DFT results

initially bare Rh(100), after adsorbing 13.9 N per nm², reaction 1/2 N2(g) → N(surface), 1.15 nm² cell by rev-vdW-DF2//r2SCAN+rVV10 (remark: r2SCAN+rVV10 missed its lab check; a rebuilt layer, which a real surface needn't reach; r2SCAN+rVV10's magnetism here may be an artefact) => mean differential reaction energy over the range from zero to this coverage 0.15 eV, mean differential reaction energy over the coverage step from 10.5 per nm² to this coverage 0.83 eV
H-terminated Ge(110) (one H per top Ge atom) with 0.7 H per nm² replaced by Br, reaction H(surface) + HBr(g) → Br(surface) + H2(g), 1.36 nm² supercell by r2SCAN+rVV10 (remark: this method missed its lab check on metals) => mean differential reaction energy over the range from zero to this coverage -0.91 eV